First-principles data

| Formula | Symmetry | Case | Method | Remark | Surface energy per unit area [J/m²] |
|---|---|---|---|---|---|
| NbRuP | Pnma, #62 | (001) surface, d_slab = 3.6 Å | BEEF-vdW | doubtful: it includes the strain energy of another functional's geometry | 2.46 |
| Hf₄Ru₅Sn | P4/mmm, #123 | (110) surface, d_slab = 9.1 Å | PBEsol | - | 2.23 |
| VHfNbC3 | P3m1 | (11-20) surface, 9.4 Å film | MACE-MPA-0 (machine-learned potential) | - | 2.47 |
| PdNiCuIn2 | P3m1 | (11-20) surface, 4.3 Å film | HSE06 | doubtful: it includes the strain energy of another functional's geometry | 1.03 |
| RbNaO | P4/nmm | (100) surface, 8.1 Å film | BLYP+D3(BJ) | doubtful: it includes the strain energy of another functional's geometry | 1.05 |
| Sc₄FeCo₃ | I4/mmm, #139 | (100) surface, d_slab = 10.8 Å | PBEsol | - | 2.04 |
| Rb₂KCoH₆ | Fm3̄m, #225 | (110) surface, d_slab = 8.8 Å | HSE06 | - | 0.42 |
| In₃Se | R3̄m, #166 | (101̄0) surface, d_slab = 4.5 Å | HISS | doubtful: it includes the strain energy of another functional's geometry | 0.34 |
| Sr₃Pd₂As₃ | Cmcm, #63 | (001) surface, d_slab = 7.9 Å | PBEsol | - | 0.82 |
| HfTi₃C₂As₂ | P3m1, #156 | (112̄0) surface, d_slab = 4.8 Å | PET-MAD-S 1.6 (machine-learned potential) | - | 2.43 |
| HfPdAu₂ | Pmmn, #59 | (001) surface, d_slab = 20.0 Å | BLYP | doubtful: it includes the strain energy of another functional's geometry | 0.70 |
| CaYAuGe | F4̄3m, #216 | (110) surface, d_slab = 7.5 Å | r2SCAN | - | 0.84 |
| BaGaSnSb₃ | P2₁/m, #11 | (010) surface, d_slab = 6.7 Å | PBEsol | - | 0.42 |
| CaIrGa₃ | I4mm, #107 | (100) surface, d_slab = 8.4 Å | PET-MAD-S 1.6 (machine-learned potential) | - | 0.94 |
| Zn₅Se₂Te₃ | Imm2, #44 | (100) surface, d_slab = 8.3 Å | HSE06 | - | 0.28 |
| NbRh | P4/mmm, #123 | (101) surface, d_slab = 4.6 Å | HSE06 | doubtful: it includes the strain energy of another functional's geometry | 2.29 |